DFT results

| Crystal | Symmetry | Theory | Formation energy from the elements [eV atom⁻¹] |
|---|---|---|---|
| LaTiTaO6 | Pna21 | DFT (r2SCAN) | -3.5 |
| VMn4Co10Ga5 | R-3m | DFT (r2SCAN) | -0.3 |
| As1 Fr1 H2 O4 | Fdd2 | DFT (r2SCAN) | -1.4 |
| Bi1 P1 | C2/m | r2SCAN+rVV10 | 0.1 |
| Au1 Co6 La12 | Im-3 | DFT (r2SCAN) | -0.1 |
| K2ScTe3O12 | R-3m | DFT (r2SCAN) | -1.6 |
| Ca5 N5 Nb1 | Cm | DFT (r2SCAN) | -1.3 |
| F7 O4 Y5 | C2 | DFT (r2SCAN) | -4.3 |
| ZrIrSi2 | Cmcm | DFT (r2SCAN) | -0.8 |
| B1 Fe2 O5 Sc1 | Pbam | r2SCAN+U | -2.5 |
| Bi2 Ca1 Cs2 Yb1 | P-4m2 | r2SCAN+rVV10 | -0.9 |
| Au1 Ga1 Li1 Y1 | F-43m | DFT (r2SCAN) | -0.7 |